PbSi₂C₃(100) in Imm2, #44, 9.8 Å film by PW91 (remark: doubtful: it includes the strain energy of another functional's geometry) -> γ_surf 2.1 J/m2
AgInGe₂O₆(11-20) in R-3, #148, 7.8 Å film by DFT-PBEsol -> γ_surf 0.5 J/m2
ordered Zr₀.₅Ti₀.₅N(11-20) in P-6m2, #187, 9.1 Å film by PET-OMat-S (machine-learned potential) -> γ_surf 2.1 J/m2
ordered Sc₀.₅In₀.₅N(100) in C2/m, #12, 4.8 Å film by DFT-PBEsol -> γ_surf 2.2 J/m2